We ran RPBE on an O3≡Si• dangling bond near the SiO2/Si0.75Ge0.25(001) interface, with the Si0.75Ge0.25 pseudomorphically strained to Si (3.6 Å into the amorphous SiO2 from interface 2, total charge 0, reaction: Si-H + H2S → Si-SH + H2) (remark: one path at one site in one model; not checked against measurements) and found that its initial-state energy EIS referenced to the isolated neutral passivated dangling bond and H2S(g) is 0.72 eV and its saddle-point energy measured from the neutral passivated site and a gas-phase H2S molecule at infinite separation is 2.27 eV.